Within r²SCAN+rVV10, NbCoTe₂ (P2₁/c) is found to have an E_exf per unit area of 24.5 meV/Å², an exfoliation energy of 76 meV atom⁻¹, a density of states D(E_F) of the free-standing layer of 0.44 per eV per atom, a work function of the layer of 4.55 eV and an out-of-plane distance between a layer's outermost nuclei of 4.63 Å.
La₆CN₂ (C2/m) was studied in r²SCAN+rVV10, where its E_exf per unit area equals 80.4 meV/Å², its exfoliation energy equals 318 meV atom⁻¹, its density of states D(E_F) of the free-standing layer equals 0.62 per eV per atom, its work function of the layer equals 3.51 eV and its net magnetic moment of the monolayer equals 1.01 μB per formula unit.
Sr2P (R-3m) was studied in r²SCAN+rVV10, where its E_exf per unit area equals 44.0 meV/Å², its exfoliation energy equals 254 meV atom⁻¹, its density of states D(E_F) of the free-standing layer equals 0.60 per eV per atom, its work function of the layer equals 3.15 eV and its net magnetic moment of the monolayer equals 0.76 μB per formula unit.
Within r²SCAN+rVV10, ruthenium ditelluride (C2/m) is found to have an E_exf per unit area of 25.8 meV/Å², an exfoliation energy of 100 meV atom⁻¹ and a single-layer ionization energy (IE) of 4.96 eV.
Within r²SCAN+rVV10, BaS₂F₁₀ (C2/c) is found to have an E_exf per unit area of 12.8 meV/Å², an exfoliation energy of 23 meV atom⁻¹, a single-layer ionization energy (IE) of 7.97 eV and a single-layer electron affinity of 2.64 eV.
RhFe₂Se₄ (C2/m) was studied in r²SCAN+rVV10, where its E_exf per unit area equals 23.3 meV/Å², its exfoliation energy equals 72 meV atom⁻¹, its exfoliation energy E_exf referenced to a more stable stacking sequence equals 24.7 meV/Å², its density of states D(E_F) of the free-standing layer equals 0.45 per eV per atom and its work function of the layer equals 5.06 eV.
InSbTe₂ (P2₁/m) was studied in r²SCAN+rVV10, where its E_exf per unit area equals 29.8 meV/Å², its exfoliation energy equals 74 meV atom⁻¹, its density of states D(E_F) of the free-standing layer equals 0.17 per eV per atom, its energy overlap between the valence and conduction bands of a single layer equals 0.58 eV and its work function of the layer equals 4.01 eV.
Within r²SCAN+rVV10, tantalum dioxybromide (Cmcm) is found to have an E_exf per unit area of 16.0 meV/Å², an exfoliation energy of 28 meV atom⁻¹ and a single-layer ionization energy (IE) of 7.38 eV.
Within r²SCAN+rVV10, antimony oxysulfide (P4/nmm) is found to have an E_exf per unit area of 31.6 meV/Å², an exfoliation energy of 46 meV atom⁻¹ and a single-layer ionization energy (IE) of 4.55 eV.
YAsO₃ (R3̄) was studied in r²SCAN+rVV10, where its E_exf per unit area equals 18.3 meV/Å², its exfoliation energy equals 57 meV atom⁻¹, its single-layer ionization energy (IE) equals 6.36 eV and its single-layer electron affinity equals 1.22 eV.
cobalt dioxide (P3̄m1) was studied in r²SCAN+U+rVV10, where its E_exf per unit area equals 22.3 meV/Å², its exfoliation energy equals 50 meV atom⁻¹, its exfoliation energy E_exf referenced to a more stable stacking sequence equals 22.5 meV/Å² and its single-layer ionization energy (IE) equals 8.69 eV.
C₁₄H₁₀Cl₄Fe₂N₈ (P2₁/c) was studied in r²SCAN+rVV10, where its E_exf per unit area equals 17.3 meV/Å², its exfoliation energy equals 13 meV atom⁻¹, its single-layer ionization energy (IE) equals 3.48 eV and its single-layer electron affinity equals 2.53 eV.
Within r²SCAN+rVV10, ThSe₂Br₂ (C2/m) is found to have an E_exf per unit area of 13.0 meV/Å², an exfoliation energy of 63 meV atom⁻¹ and a single-layer ionization energy (IE) of 6.21 eV.
Within r²SCAN+rVV10, phosphorus pentoxide (Pnma) is found to have an E_exf per unit area of 44.9 meV/Å², an exfoliation energy of 112 meV atom⁻¹, a single-layer ionization energy (IE) of 9.80 eV, a single-layer electron affinity of 3.49 eV and an out-of-plane distance between a layer's outermost nuclei of 5.41 Å.
Within r²SCAN+rVV10, VTi₃Se₈ (R3̄m) is found to have an E_exf per unit area of 19.7 meV/Å², an exfoliation energy of 70 meV atom⁻¹, an exfoliation energy E_exf referenced to a more stable stacking sequence of 22.1 meV/Å², a density of states D(E_F) of the free-standing layer of 0.31 per eV per atom and a work function of the layer of 5.57 eV.
Within r²SCAN+rVV10, C₆H₁₂CaO₁₂Zn (C2/c) is found to have an E_exf per unit area of 20.2 meV/Å², an exfoliation energy of 31 meV atom⁻¹, an exfoliation energy without layer relaxation of 36.3 meV/Å² and a single-layer ionization energy (IE) of 6.68 eV.